Calculated properties

| compound | space group | case | method | remark | result |
|---|---|---|---|---|---|
| low-density non-crystalline InGaZnO4 (mass density 4.75 g/cm³) | - | O atom (bonded to 1 In, 1 Ga and 1 Zn at 1.82 to 2.04 Å), pristine, quenched model 2 | r2SCAN meta-GGA | such values missed their lab check; a learned potential made the glass | C_Q(¹⁷O) 5.57 MHz; EFG tensor asymmetry 0.17 |
| gaseous SiHFI | - | name: fluoroiodosilyl radical | ωB97X-D3(BJ) | - | zero point energy (ZPE) 0.314 eV |
| Cr + Lu system (two neutral atoms in free space) | - | lowest state found, referenced to the free atoms | scalar-relativistic CCSD(T) | not checked against measurements | interaction energy ΔE_int at 0.8 Å 354.2 eV; interaction energy ΔE_int at 0.9 Å 203.5 eV; interaction energy ΔE_int at 1 Å 120.6 eV; interaction energy ΔE_int at 1.1 Å 73.36 eV; interaction energy ΔE_int at 1.2 Å 45.26 eV; interaction energy ΔE_int at 1.3 Å 27.66 eV |
| amorphous SiO2 bearing 4.1 silicon-bound CH3 groups per square nanometer | - | N atom (in a molecule with no bond to the surface; bonded to N and C) of intact adsorbed benzotriazole, θ = 0.69 nm⁻² | r2SCAN ΔSCF on r2SCAN+rVV10 geometries | its lab check passed, but had no case like this; one small patch, and a learned potential made the glass | N 1s core ionization energy (relative to the vacuum level of the surface with no adsorbate, calibrated using one experimental peak) 403.92 eV |
| Si | Fd-3m, no. 227 | periodically ordered alloy containing 1 B_Si per 16 Si lattice sites, cell formula Si15B, SG F-43m, charge 0, tensile axis [111], other σij = 0 | r2SCAN meta-GGA | - | ε_trans (⊥ load, ⊥ [1-10]) at ε_axial = +1% -0.2 %; ε_trans (⊥ load, ⊥ [1-10]) at ε_axial = +2.5% -0.5 %; ε_trans (⊥ load, ⊥ [1-10]) at ε_axial = +5% -1.0 %; ε_trans (⊥ load, ⊥ [1-10]) at ε_axial = +7.5% -1.4 %; ε_trans (⊥ load, ⊥ [1-10]) at ε_axial = +10% -1.7 %; ε_trans (⊥ load, ⊥ [1-10]) at ε_axial = +12.5% -1.8 % |
| the reaction RuO4(g) + 4 SiH4(g) → Ru(s) + 4 SiH3OH(g) | - | - | RPBE//rev-vdW-DF2 | this method missed its lab check, putting depositions too far uphill | electronic energy of reaction -7.99 eV; reaction free energy at 200 °C with each gas at 1 bar -7.33 eV; reaction free energy at 300 °C with each gas at 1 bar -7.29 eV; reaction free energy at 400 °C with each gas at 1 bar -7.26 eV |
| the gas-phase dissociative electron attachment e⁻ + Si(OH)3(OEt) → Si(OH)3⁻ + OEt | - | - | CCSD(T)//ωB97X-D3(BJ) | not checked against measurements; a structure keeps a stray imaginary mode | Eth (thermochemical, 0 K) 4.04 eV |
| Zn-Ti co-doped wurtzite Al0.67Sc0.33N with 8.33% Zn and 8.33% Ti on the cation sites | - | fully relaxed, single Al24Sc16Ti4Zn4N48 SQS | r2SCAN+rVV10 | - | average Born effective charge of Zn perpendicular to the c axis 1.89 e; mean BEC of Zn along c 2.08 e; average Born effective charge of N perpendicular to the c axis -2.83 e; mean BEC of N along c -3.04 e |
| HfO2 in the polar orthorhombic Pca2_1 structure with Al replacing 6.25% of the cations and O vacancies on 1.56% (compensating) and 3.12% (uncompensated) of the O sites | - | zero stress, single Hf30Al2O61 SQS, single domain, axis 1 ∥ long axis, axis 3 ∥ P (fluorite reference) | r2SCAN meta-GGA | not checked against measurements | elastic modulus C11 360 GPa; elastic modulus C22 390 GPa; elastic modulus C33 393 GPa; elastic modulus C23 134 GPa; elastic modulus C13 112 GPa; elastic modulus C12 141 GPa |
| the gas-phase reaction TaF4(NEt2) → TaF4 + NEt2 | - | - | a collision-limit estimate on PBE0-D3(BJ) | not checked against measurements | log10 of an upper bound on the high-pressure rate constant in s⁻¹ at 200 °C -18.2; log10 of an upper bound on the high-pressure rate constant in s⁻¹ at 300 °C -11.6; log10 of an upper bound on the high-pressure rate constant in s⁻¹ at 400 °C -6.9 |
| gas-phase reaction W(OiPr)6 + NH3 → W(NH2)(OiPr)5 + iPrOH | - | - | PBE0-D3(BJ) | not checked against measurements; the barrier from the reactants' complex may be much higher | one-step enthalpic barrier at 298 K, measured from the isolated reactants 114.1 kJ mol⁻¹; activation entropy at 298 K and 1 bar for a single step, relative to separated reactants -165 J/(mol K) |
| amorphous Si3N4 with surface densities of 4.3 NH2 and 4.3 NH per nm² | - | reaction N-H* + Ru(PhEt)(Et-chd) → N-Ru(Et-chd)(PhEt·H)* (Ru(PhEt)(Et-chd) = (1-ethyl-1,4-cyclohexadiene)(ethylbenzene)ruthenium) at a full inhibitor layer of butanal (bound by butanal → C4H8O*; 0.9 per nm²), 1.16 nm² slab cell, gas phase at 10 Pa | transition-state theory on HSE06-D3(BJ)//r2SCAN+rVV10 | not checked against measurements; an unconfirmed saddle; its edge-sharing tetrahedra may be unusually reactive; one patch of a glass that a learned potential made; the slab has a lower form; with estimated vibrations | decadic logarithm of the rate coefficient in s⁻¹ for reaction out of the adsorbed state at 250 °C -8.6 |
| the reaction Mo(CH3)Cp2Cl* + H* → MoCp2Cl* + CH4* on Mo(110) | - | - | harmonic transition-state theory on r2SCAN+rVV10//rev-vdW-DF2 | the same calculation in rev-vdW-DF2 missed its lab check on barriers; the barrier may be far too high, as the path may not begin at the reactant's lowest pose | log10 k_fwd (s⁻¹ per site, unit coverages) at 200 °C -12.9; log10 k_fwd (s⁻¹ per site, unit coverages) at 300 °C -8.4; log10 k_fwd (s⁻¹ per site, unit coverages) at 400 °C -5.2; log10(k_rev/s⁻¹) at 300 °C, per site at unit coverages -5.0 |
| amorphous Al2O3 with 7.2 OH per nm² | - | surface O atom (bonded to Al, and to Si of the adsorbate; accepting an H bond from O; 0.4 Å below the adsorbate-free surface's top heavy atom) beside reacted SiMeCl3 (split into CH3Cl2Si (on O) and Cl (with no bond to the surface)), coverage 0.90 per nm² | r2SCAN on r2SCAN+rVV10 geometries | one small patch, and a learned potential made the glass; the surface is metastable, as it has a lower form; other products may be lower | ground-state q_Bader(O) -1.61 e; Bader charge on O in the core-hole state, including the charge of the hole -0.91 e |
| amorphous oxide with a metal composition of In:Ga:Zn = 1:3:2 | - | Zn atom (neighbours O at 1.86, 1.93 and 1.95 Å; nearest metal Ga at 2.91 Å; 3.51 Å from the defect) at interstitial H (charge +1; as a hydroxyl; nearest metals Ga at 2.4 Å, Ga at 2.5 Å, Ga at 2.5 Å, Ga at 2.7 Å and In at 3.2 Å) | r2SCAN meta-GGA | such values missed their lab check; a learned potential made the glass | QCC C_Q for Zn-67 50.0 MHz; EFG tensor asymmetry 0.39 |
| gas-phase dissociative ionization e⁻ + BH(NMe2) → B(NMe2) + H⁺ + 2 e⁻ | - | - | PBE0-D3(BJ)//ωB97X-D3(BJ) | not checked against measurements | Eth (thermochemical, 0 K) 16.77 eV |